DFT results

Hg on Ti's site in tetragonal SrTiO3 (space group I4/mcm) (net spin 1 μB at charge +1 and 0 μB at charge 0, in a metastable form at charge +1) was studied in HISS (remark: one charge is never the lowest (negative U); depends on the cell's size; may include a distortion of the host itself), where its mass-weighted atomic displacement between the relaxed +1 and 0 charge states equals 2.30 amu^½ Å and its largest atom displacement on changing charge state, +1/0 equals 0.16 Å.
A Ca-on-La substitution (Ca_La) in rhombohedral lanthanum aluminate (net spin moment: 1 μB for charge 0, 0 μB for charge -1) was studied in DFT-HSE06, where its mass-weighted atomic displacement between the relaxed 0 and -1 charge states equals 3.56 amu^½ Å and its largest atom displacement on changing charge state, 0/-1 equals 0.23 Å.
A Co-on-Sn substitution (Co_Sn) in rutile tin dioxide (spin-polarized, total moment 1 μB at charge state 0 and 2 μB at charge state -1, not the lowest-energy structure but a metastable one at charge state -1) was studied in DFT-HSE06 (remark: a lower electronic state was found), where its mass-weighted atomic displacement between the relaxed 0 and -1 charge states equals 1.61 amu^½ Å and its largest atom displacement on changing charge state, 0/-1 equals 0.15 Å.
Within DFT-r2SCAN, S on Si's site next to interstitial O in diamond cubic Si (space group Fd-3m) (net spin 0 μB at charge +2 and 1 μB at charge +1) is found to have a mass-weighted atomic displacement between the relaxed +2 and +1 charge states of 2.24 amu^½ Å and a largest atom displacement on changing charge state, +2/+1 of 0.23 Å.
Within DFT-r2SCAN, a F-on-O substitution (F_O) in zircon (ZrSiO4) (spin-polarized, total moment 1 μB at charge state 0 and 0 μB at charge state -1, not the lowest-energy structure but a metastable one at charge state 0) (remark: one charge is never the lowest (negative U)) is found to have a mass-weighted atomic displacement between the relaxed 0 and -1 charge states of 2.27 amu^½ Å and a largest atom displacement on changing charge state, 0/-1 of 0.19 Å.
Within DFT-HSE06, a N-on-O substitution (N_O) in hexagonal lanthanum oxide (spin-polarized, total moment 0 μB at charge state +7 and 1 μB at charge state +6, not the lowest-energy structure but a metastable one at charge state +7) (remark: it has rearranged away from the named sites; one charge is never the lowest (negative U); an unsure charge correction; one charge would lose its carrier to a band) is found to have a mass-weighted atomic displacement between the relaxed +7 and +6 charge states of 3.33 amu^½ Å and a largest atom displacement on changing charge state, +7/+6 of 0.19 Å.
A Bi-on-Si substitution (Bi_Si) in sinoite (disilicon dinitride oxide) (net spin moment: 0 μB for charge -1, 1 μB for charge -2) was studied in HISS (remark: it has rearranged away from the named sites; one charge is never the lowest (negative U)), where its mass-weighted atomic displacement between the relaxed -1 and -2 charge states equals 6.41 amu^½ Å and its largest atom displacement on changing charge state, -1/-2 equals 0.40 Å.
Within HSE06+D3(BJ), S substituting for O near the interface of amorphous HfO2 on single-layer MoS2 (interface 2, depth 0.9 Å into a-HfO2, 3 hafnium neighbors) (remark: one site in one model; one charge is only metastable; includes a wider rearrangement of the stack; not converged with the cell's size; an unsure charge correction; this method missed its lab check; includes rebonding) is found to have a ΔQ between the relaxed geometries of charge states +6 and +4 of 23.4 amu^½ Å.
A defect pair of the Ge vacancy and H at an interstitial site (V_Ge–H_i) in zincblende Si0.5Ge0.5 (space group F-43m) (alloy with ordered site occupancy, spin-only moment 0 μ_B at charge state -1, 1 μ_B at charge state -2) was studied in HISS (remark: the same atoms are lower as another defect; the spin is unsure), where its mass-weighted atomic displacement between the relaxed -1 and -2 charge states equals 5.00 amu^½ Å and its largest atom displacement on changing charge state, -1/-2 equals 0.47 Å.
P on Si's site next to interstitial H in alpha-quartz SiO2 (space group P3221) (net spin 1 μB at charge -1 and 0 μB at charge -2, in a metastable form at charge -2) was studied in DFT-r2SCAN (remark: one charge is never the lowest (negative U); the pair isn't bound at some charges), where its mass-weighted atomic displacement between the relaxed -1 and -2 charge states equals 5.87 amu^½ Å and its largest atom displacement on changing charge state, -1/-2 equals 0.78 Å.
S on O's site next to a vacancy of O in monoclinic HfO2 (space group P21/c) (on the O site with 3 Hf neighbours at a mean 2.08 Å and the O site with 3 Hf neighbours at a mean 2.08 Å, net spin 0 μB at charge 0 and 1 μB at charge -1, in a metastable form at charge 0) was studied in HISS (remark: one charge is never the lowest (negative U)), where its mass-weighted atomic displacement between the relaxed 0 and -1 charge states equals 2.95 amu^½ Å and its largest atom displacement on changing charge state, 0/-1 equals 0.17 Å.
H_i near the a-La2O3/a-SiO2 interface (2.8 Å from interface 1 in a-La2O3, coordinated by 1 La and 1 O in the +1 charge state and by 4 La in the -1 charge state) was studied in DFT-HSE06 (remark: one site in one model; not converged with the cell's size; its depth differs with its charge; this method missed its lab check; includes rebonding), where its ΔQ between the relaxed geometries of charge states +1 and -1 equals 17.0 amu^½ Å.
H interstitial near the interface of SiO2 and Si0.5Ge0.5(001) strained to Si (5.4 Å inside a-SiO2 from interface 1, coordinated by 1 O (q = +1) or 1 Si (q = -1)) was studied in DFT-HSE06 (remark: one site in one model; one charge is only metastable; its depth differs with its charge; this method missed its lab check; includes rebonding), where its ΔQ between the relaxed geometries of charge states 0 and -1 equals 8.6 amu^½ Å.
Within DFT-HSE06, interstitial oxygen near the interface of an Al2O3 layer on As-terminated In0.5Ga0.5As(001) (0.2 Å into the In0.5Ga0.5As from interface 1, the upper As-terminated (001) face of In0.5Ga0.5As against Al2O3, bonded to 1 Al + 1 As at charge +2, bonded to 1 Al + 1 As at charge 0) (remark: one site in one model; one charge is only metastable; includes a wider rearrangement of the stack; this method missed its lab check; includes rebonding) is found to have a ΔQ between the relaxed geometries of charge states +2 and 0 of 16.7 amu^½ Å.
Within DFT-HSE06, interstitial H near the interface of amorphous Al2O3 on ZnO(11-20) (5.5 Å into ZnO from interface 1, charge +1 configuration bonded to 1 O, charge -1 configuration bonded to 3 Zn) (remark: one site in one model; one charge is only metastable; this method missed its lab check; includes rebonding) is found to have a ΔQ between the relaxed geometries of charge states +1 and -1 of 7.4 amu^½ Å.
Within DFT-r2SCAN, a Te-on-O substitution (Te_O) in α-alumina (space group R-3c) (net spin moment: 0 μB for charge +6, 1 μB for charge +5) (remark: it has rearranged away from the named sites; the same atoms are lower as another defect; an unsure charge correction) is found to have a mass-weighted atomic displacement between the relaxed +6 and +5 charge states of 3.95 amu^½ Å and a largest atom displacement on changing charge state, +6/+5 of 0.30 Å.
Within DD-r²SCAN, a Re-on-Ga substitution (Re_Ga) in CuAu-type In0.5Ga0.5As (net spin moment: 1 μB for charge +1, 0 μB for charge 0) is found to have a mass-weighted atomic displacement between the relaxed +1 and 0 charge states of 1.14 amu^½ Å and a largest atom displacement on changing charge state, +1/0 of 0.03 Å.
Within DFT-r2SCAN, a defect pair of a Mg-on-Ga substitution and a Zn-on-Ga substitution (Mg_Ga–Zn_Ga) in hexagonal gallium nitride (net spin moment: 1 μB for charge -1, 0 μB for charge -2) (remark: the pair isn't bound at some charges) is found to have a mass-weighted atomic displacement between the relaxed -1 and -2 charge states of 0.90 amu^½ Å and a largest atom displacement on changing charge state, -1/-2 of 0.05 Å.
Within DFT-HSE06, O_i near the a-Al2O3/a-InGa3Zn2O8 interface (0.2 Å into amorphous Al2O3 from interface 1, bonded to 1 Ga + 1 O at charge +1 and to 2 Ga + 1 Zn at charge -2) (remark: one site in one model; its depth differs with its charge; this method missed its lab check; includes rebonding) is found to have a ΔQ between the relaxed geometries of charge states 0 and -2 of 19.9 amu^½ Å.
A La-on-Ca substitution (La_Ca) in fluorite calcium fluoride (spin-polarized, total moment 1 μB at charge state 0 and 0 μB at charge state -1, not the lowest-energy structure but a metastable one at charge state -1) was studied in DFT-r2SCAN (remark: one charge would lose its carrier to a band), where its mass-weighted atomic displacement between the relaxed 0 and -1 charge states equals 2.01 amu^½ Å and its largest atom displacement on changing charge state, 0/-1 equals 0.11 Å.
A defect pair of a Mg-on-Si substitution and the Si vacancy (Mg_Si–V_Si) in 4H-silicon carbide (space group P63mc) (both defects at cubic (k) sites of the Si sublattice, net magnetic moment 0 μB at q = 0 and 1 μB at q = -1, not the lowest-energy form but a metastable one at q = 0) was studied in DFT-HSE06 (remark: the same atoms are lower as another defect; may be a broken-symmetry spin state), where its mass-weighted atomic displacement between the relaxed 0 and -1 charge states equals 0.90 amu^½ Å and its largest atom displacement on changing charge state, 0/-1 equals 0.12 Å.
Within DFT-HSE06, an oxygen vacancy near the a-SiO2/β-Ga2O3(-201) interface (6.1 Å from interface 2 on the β-Ga2O3 side, 4-fold Ga-coordinated site) (remark: one site in one model; not converged with the cell's size; an unsure charge correction; this method missed its lab check; includes rebonding) is found to have a ΔQ between the relaxed geometries of charge states +2 and 0 of 19.7 amu^½ Å.
Within HISS, a F-on-O substitution (F_O) in alpha-beryllium oxide (net spin moment: 0 μB for charge +1, 1 μB for charge 0) (remark: one charge is never the lowest (negative U)) is found to have a mass-weighted atomic displacement between the relaxed +1 and 0 charge states of 2.74 amu^½ Å and a largest atom displacement on changing charge state, +1/0 of 0.52 Å.
A vacancy of O in α-SnO (space group P4/nmm) (net spin 0 μB at charge +2 and 1 μB at charge +1) was studied in HISS (remark: one charge is never the lowest (negative U)), where its mass-weighted atomic displacement between the relaxed +2 and +1 charge states equals 4.93 amu^½ Å and its largest atom displacement on changing charge state, +2/+1 equals 0.28 Å.
Si on Zn's site next to interstitial H in wurtzite ZnO (space group P63mc) (net spin 1 μB at charge +2 and 0 μB at charge +1) was studied in HISS (remark: one charge is never the lowest (negative U); the pair isn't bound at some charges), where its mass-weighted atomic displacement between the relaxed +2 and +1 charge states equals 2.77 amu^½ Å and its largest atom displacement on changing charge state, +2/+1 equals 0.53 Å.
Co on Ga's site in β-Ga2O3 (space group C2/m) (on the Ga site with 6 O neighbours at a mean 2.00 Å, net spin 1 μB at charge +1 and 0 μB at charge 0) was studied in HISS (remark: the spin is unsure), where its mass-weighted atomic displacement between the relaxed +1 and 0 charge states equals 1.13 amu^½ Å and its largest atom displacement on changing charge state, +1/0 equals 0.06 Å.
Within HISS, interstitial C next to interstitial H in C (space group Fd-3m) (net spin 1 μB at charge 0 and 0 μB at charge -1) is found to have a mass-weighted atomic displacement between the relaxed 0 and -1 charge states of 0.24 amu^½ Å and a largest atom displacement on changing charge state, 0/-1 of 0.02 Å.
Within DFT-HSE06, Cu on B's site in cubic BAs (space group F-43m) (net spin 1 μB at charge -1 and 0 μB at charge -2) is found to have a mass-weighted atomic displacement between the relaxed -1 and -2 charge states of 1.30 amu^½ Å and a largest atom displacement on changing charge state, -1/-2 of 0.06 Å.
Within DFT-r2SCAN, an Au-on-Ti substitution (Au_Ti) in rutile titanium dioxide (net spin moment: 0 μB for charge +1, 1 μB for charge 0) (remark: one charge is never the lowest (negative U); depends on the cell's size; a lower state was found) is found to have a mass-weighted atomic displacement between the relaxed +1 and 0 charge states of 1.21 amu^½ Å and a largest atom displacement on changing charge state, +1/0 of 0.13 Å.
Within DFT-r2SCAN, a Ta-on-Ga substitution (Ta_Ga) in zincblende gallium phosphide (net spin moment: 1 μB for charge +1, 2 μB for charge 0) is found to have a mass-weighted atomic displacement between the relaxed +1 and 0 charge states of 1.09 amu^½ Å and a largest atom displacement on changing charge state, +1/0 of 0.04 Å.
A Tc-on-In substitution (Tc_In) in bixbyite indium oxide (In site in a shell of 6 O, mean radius 2.19 Å, charge states +2 and +1 with net moments of 2 μB and 3 μB respectively, the +1 state being metastable) was studied in DFT-r2SCAN, where its mass-weighted atomic displacement between the relaxed +2 and +1 charge states equals 2.15 amu^½ Å and its largest atom displacement on changing charge state, +2/+1 equals 0.16 Å.
Zn_Hf near the a-HfO2/a-InGaZnO4 interface (interface 2, depth 2.6 Å into a-HfO2, 6 oxygen neighbors) was studied in DFT-HSE06 (remark: one site in one model; the glass itself may hold the carrier; includes a wider rearrangement of the stack; involves a charge at which the stack's own anions bond to each other; not converged with the cell's size; this method missed its lab check; includes rebonding), where its ΔQ between the relaxed geometries of charge states +2 and +1 equals 9.2 amu^½ Å.